With revPBE, we obtain for TaVCN (space group Pmn2$_1$, No. 31) (m/n superlattice, m = 1, n = 1) (remark: doubtful: it includes the strain energy of another functional's geometry) a formation energy of -0.6 eV per atom. With PBE, we obtain for PbHfO$_3$ (space group P4mm, No. 99) (remark: doubtful: it includes the strain energy of another functional's geometry) a formation energy of -2.6 eV per atom. With PBE+D3(BJ), we obtain for Mo$_4$S$_2$Se$_5$Te (space group P3m1, No. 156) a formation energy of -0.7 eV per atom. Calculations on RbNaH$_2$O$_2$ (space group Pm, No. 6) with PBEsol yield a formation energy of -1.3 eV per atom. In experiments on BaZrO3 (Pm-3m), the formation enthalpy is -423.2 kcal/mol, or -3.67 eV/atom (298 K). Calculations on cubic BaZrO$_3$ with PBEsol (remark: doubtful: it includes the strain energy of another functional's geometry) yield a formation energy of -3.4 eV per atom. Calculations on TaWMo (space group Fmm2) with SevenNet-l3i5 (machine-learned potential) yield a formation energy of -0.1 eV per atom. With PBEsol, we obtain for A15 Nb$_3$Ga (space group Pm$\bar{3}$n, No. 223) (remark: doubtful: it includes the strain energy of another functional's geometry) a formation energy of -0.2 eV per atom. Calculations on Pb$_2$HfZrO$_6$ (space group P4mm, No. 99) (m/n superlattice, m = 2, n = 2) with PBE (remark: doubtful: it includes the strain energy of another functional's geometry) yield a formation energy of -2.5 eV per atom. Calculations on ZrWN2 (space group P-6m2) (4 + 4 superlattice) with PBEsol yield a formation energy of -0.9 eV per atom. With PBE+D3(BJ), we obtain for a freestanding sheet of MoSTe a formation energy of -0.5 eV per atom. Calculations on Al$_2$SbAs (space group Pmc2$_1$, No. 26) (m/n superlattice, m = 1, n = 1) with PBE+D3(BJ) yield a formation energy of -0.2 eV per atom. With PBE+D3(BJ), we obtain for CsNaS (space group P4/nmm, No. 129) a formation energy of -1.2 eV per atom. Calculations on Nb$_6$InPt (space group P$\bar{4}$m2, No. 115) (m/n superlattice, m = 2, n = 2) with SevenNet-l3i5 (machine-learned potential) yield a formation energy of -0.2 eV per atom. When ZrCl4 (P2/c) is measured, the formation enthalpy is -230 kcal/mol (298 K). With vdW-DF-cx, we obtain for ZrCl$_4$ (space group P2/c, No. 13) a formation energy of -2.1 eV per atom. With PBEsol, we obtain for Al$_2$Ga$_2$P$_2$AsSb (space group P$\bar{4}$, No. 81) (m/n superlattice, m = 2, n = 2) a formation energy of -0.3 eV per atom. Calculations on BaSrZr$_2$O$_6$ (space group P4/mmm, No. 123) (m/n superlattice, m = 1, n = 1) with PBE yield a formation energy of -3.3 eV per atom. Calculations on WMoRu$_6$ (space group P$\bar{6}$m2, No. 187) with RPBE (remark: doubtful: it includes the strain energy of another functional's geometry) yield a formation energy of -0.1 eV per atom. Calculations on a sheet of WTe2 with PET-OMat-S (machine-learned potential) (remark: doubtful: it includes the strain energy of another functional's geometry) yield a formation energy of -0.1 eV per atom. With SevenNet-0 (machine-learned potential), we obtain for ZrScRu6C2 (space group P4/mmm) (2 + 2 superlattice) a formation energy of -0.3 eV per atom. With PBEsol, we obtain for In$_2$GaAsPSb (space group Pc, No. 7) (m/n superlattice, m = 2, n = 2) a formation energy of -0.1 eV per atom. With PET-MAD-S 1.6 (machine-learned potential), we obtain for Mo$_6$IrPt (space group Pm$\bar{3}$, No. 200) (m/n superlattice, m = 1, n = 1) a formation energy of -0.1 eV per atom. Calculations on WMoS$_4$ (space group P$\bar{6}$m2, No. 187) with SevenNet-0+D3(BJ) (machine-learned potential) yield a formation energy of -1.0 eV per atom. With PET-MAD-S 1.6 (machine-learned potential), we obtain for PdCuInBi (space group P3m1, No. 156) a formation energy of -0.2 eV per atom. In the lab, AlAs (F-43m) shows a formation enthalpy of -27 kcal/mol. With r2SCAN, we obtain for AlAs (space group P6$_3$mc, No. 186) (remark: doubtful: it includes the strain energy of another functional's geometry) a formation energy of 0.3 eV per atom. With PBEsol, we obtain for MnFeCo$_4$Ni$_2$ (space group P3m1, No. 156) (m/n superlattice, m = 1, n = 1) a formation energy of 0.0 eV per atom. Calculations on Pb2STe (space group Pm) with PBE yield a formation energy of -0.4 eV per atom. With MS2, we obtain for ZrVSiGe (space group Pmm2, No. 25) (remark: doubtful: it includes the strain energy of another functional's geometry) a formation energy of -0.3 eV per atom. Measurements on ZnSe (F-43m) find a formation enthalpy of -159.1 kJ/mol (298 K). With PBEsol, we obtain for wurtzite ZnSe (space group P63mc) a formation energy of -0.7 eV per atom. With SCAN, we obtain for Ga2InAlN2As2 (space group Pmm2, no. 25) (superlattice period 2 + 2) (remark: doubtful: it includes the strain energy of another functional's geometry) a formation energy of -0.2 eV per atom. Calculations on MnNi$_3$Al$_2$Zn$_2$ (space group P4/mmm, No. 123) (m/n superlattice, m = 4, n = 4) with PBEsol yield a formation energy of -0.4 eV per atom. With PET-OMat-S (machine-learned potential), we obtain for HfZrGeSiS2 (space group Pmm2) (1 + 1 superlattice) a formation energy of -1.1 eV per atom. Calculations on ZrTaMo (space group Cmme, No. 67) (m/n superlattice, m = 2, n = 2) with PBE yield a formation energy of 0.0 eV per atom.